Calculated properties

1. Ti–O bond cleavage by F⁻ in the titanium silicate cluster model Ti(OSiH<sub>3</sub>)<sub>2</sub>(OH)-OSiH<sub>3</sub> in aqueous solution, explicit solvation by 3 further H2O, 1 mol dm⁻³ etchant, mechanism in which the metal first coordinates the new ligand: LC-ωPBE-D3(BJ)/SMD//B3LYP-D4 (remark: this method missed its lab check; the metal has fewer neighbors than in many solids, so may react far more easily than its film; the metal may hold too few waters; ωB97M-V's barriers on metals are below measured ones; forms with a further bridge, which can be much lower, were left out) Gibbs free energy barrier at 25 °C (largest rise from the reactants or any preceding minimum) 32.3 kJ/mol, log₁₀(k<sub>TST</sub>/s⁻¹) per bond (25 °C, [etchant] = 1 M) 7.1